Within r²SCAN's bands fitted to HSE06's (with spin-orbit coupling), ordered As$_2$Te$_{1.5}$Se$_{1.5}$ (R3m) is found to have an E$_g$ of the adopted band structure in HSE06 with spin-orbit interaction of 0.48 eV. Within r²SCAN's bands fitted to HSE06's (with spin-orbit coupling), AlCuHg$_2$Te$_4$ (I$\bar{4}$) (temperature: 900, bands: hse06, carriers: holes, doping: 19) is found to have an E$_g$ of the adopted band structure in HSE06 with spin-orbit interaction of 0.80 eV. Ag2MgGeO4 (Pc) (temperature: 600, bands: hse06, carriers: electrons, doping: 19) was studied in r²SCAN's bands fitted to HSE06's (with spin-orbit coupling), where its E$_g$ of the adopted band structure in HSE06 with spin-orbit interaction equals 2.10 eV. ordered Mg$_{0.5}$Cd$_{0.5}$SiP$_2$ (I$\bar{4}$) was studied in r²SCAN's bands fitted to HSE06's (with spin-orbit coupling), where its E$_g$ of the adopted band structure in HSE06 with spin-orbit interaction equals 2.12 eV. Within r²SCAN's bands fitted to HSE06's (with spin-orbit coupling), CaPbSr (Pnma) is found to have an E$_g$ of the adopted band structure in HSE06 with spin-orbit interaction of 0.40 eV. Ag$_2$HgS$_3$SnTe (P1) (temperature: 600, bands: hse06, carriers: holes, doping: 19) was studied in r²SCAN's bands fitted to HSE06's (with spin-orbit coupling), where its E$_g$ of the adopted band structure in HSE06 with spin-orbit interaction equals 0.89 eV. Within r²SCAN's bands fitted to HSE06's (with spin-orbit coupling), ordered BeSn$_{0.5}$Ge$_{0.5}$As$_2$ (I$\bar{4}$) is found to have an E$_g$ of the adopted band structure in HSE06 with spin-orbit interaction of 1.19 eV. Se$_7$Sr$_3$Th (Imm2) was studied in r²SCAN's bands fitted to HSE06's (with spin-orbit coupling), where its E$_g$ of the adopted band structure in HSE06 with spin-orbit interaction equals 1.37 eV.